Relaxed structures from a DFT study of the gas-phase protolysis In(CH3O)(CH3)2 + CH3OH → In(CH3O)2(CH3) + CH4

They can include metastable forms and fragments. Learned potentials proposed many of the starting structures.

The reactants' complex (4 C, 13 H, 1 In and 2 O atoms, singlet), relaxed in ωB97X-D3(BJ):
20
pbc="F F F"
In -0.487 -0.519 -0.479
C -0.316 -0.185 -2.579
H -1.298 -0.081 -3.063
H 0.263 0.734 -2.753
H 0.217 -1.022 -3.056
C -1.908 -1.331 0.888
H -2.742 -0.63 1.047
H -1.42 -1.524 1.855
H -2.328 -2.278 0.516
C 2.56 -0.756 -0.362
H 3.46 -0.42 0.188
H 2.687 -1.839 -0.558
H 2.567 -0.242 -1.346
O 1.403 -0.489 0.386
C -0.706 1.906 1.779
H -1.727 2.251 1.565
H -0.758 1.036 2.454
H -0.154 2.72 2.277
O -0.089 1.569 0.538
H 0.776 1.102 0.704
